Pr3RuO7 (space group Amm2, no. 38) / r²SCAN / mean combined spin moment of each Ru atom and the polarization it induces 3 Bohr magnetons
2H-tantalum diselenide (space group P6_3/mmc, no. 194) / r²SCAN / mean combined spin moment of each Ta atom and the polarization it induces 1.18 Bohr magnetons
NiScAlO4 (space group Imma, no. 74) / r2SCAN+U / mean combined spin moment of each Ni atom and the polarization it induces 2 Bohr magnetons
Ba2Mn2As2O (space group C2/m, no. 12) / r²SCAN / mean combined spin moment of each Mn atom and the polarization it induces 5 Bohr magnetons
AgTiMoO6 (space group P1, no. 1) / r²SCAN / mean combined spin moment of each Ag atom and the polarization it induces 0.79 Bohr magnetons
La3TiO6 (space group Cmc21) / r2SCAN+U / mean combined spin moment of each Ti atom and the polarization it induces 1 Bohr magnetons
AgF2 (space group Pbcn) / r2SCAN+rVV10 / mean combined spin moment of each Ag atom and the polarization it induces 0.70 Bohr magnetons
MnTeO2 (space group R-3m, no. 166) / r²SCAN / mean combined spin moment of each Mn atom and the polarization it induces 4.65 Bohr magnetons
CsGdCdSe3 (space group Cmcm, no. 63) / r2SCAN+rVV10 / mean combined spin moment of each Gd atom and the polarization it induces 7 Bohr magnetons
Ag2Co2F7 (space group I4_1/amd, no. 141) / r²SCAN / mean combined spin moment of each Co atom and the polarization it induces 3.57 Bohr magnetons
gadolinium zirconate (space group Fd-3m, no. 227) / r²SCAN / mean combined spin moment of each Gd atom and the polarization it induces 7 Bohr magnetons
Ag2CoPdF6 (space group P-1, no. 2) / r2SCAN+U / mean combined spin moment of each Co atom and the polarization it induces 3 Bohr magnetons
V6FeGa (space group Pm-3) / r²SCAN / mean combined spin moment of each V atom and the polarization it induces 0.36 Bohr magnetons / mean combined spin moment of each Fe atom and the polarization it induces 1.46 Bohr magnetons
CaCoF4 (space group I4/mcm, no. 140) / r2SCAN+U / mean combined spin moment of each Co atom and the polarization it induces 3 Bohr magnetons
SrCa2SbO6 (space group R-3, no. 148) / r²SCAN / mean combined spin moment of each O atom and the polarization it induces 0.17 Bohr magnetons
AgCoMnCl6 (space group P-31c) / r²SCAN / mean combined spin moment of each Co atom and the polarization it induces 2.99 Bohr magnetons / mean combined spin moment of each Mn atom and the polarization it induces 4.02 Bohr magnetons